First-principles data

According to r2SCAN, a magnesium interstitial defect (Mgᵢ) in hafnium nitride (Fm3̄m) has a QTAIM atomic charge q(Mg) of 1.60 e, a Mg site moment, m(Mg) of 0 μ_B, a relaxation volume of 17.6 Å^3, a closest Mg-N contact of 1.95 Å and a closest Mg-Hf contact of 2.36 Å.
According to r2SCAN, a magnesium-for-hafnium substitution neighboring a zirconium-for-hafnium substitution (MgHf–ZrHf) in monoclinic hafnium oxide (charge 0, atom: Mg with 7 O at 2.03 to 2.33 Å, part of the defect) has a Mg Bader charge q (ground state) of 1.71 e.
According to r2SCAN, a scandium-for-magnesium substitution neighboring a hydrogen interstitial defect (Sc_{Mg}–Hᵢ) in magnesium oxide (charge 0, atom: Mg with 1 H at 1.82 Å and 6 O at 2.08 to 2.28 Å, 1.8 Å from the defect) has a Mg Bader charge q (ground state) of 1.67 e and a Δq_Bader(Mg) relative to the pristine bulk of 0.00 e.
At the r2SCAN level, a magnesium-for-silicon substitution (MgSi) in iridium monosilicide (Pnma) shows a QTAIM atomic charge q(Mg) of 1.60 e, a Mg site moment, m(Mg) of 0 μ_B, a relaxation volume of 4.2 Å^3, a closest Mg-Ir contact of 2.59 Å and a closest Mg-Si contact of 2.74 Å.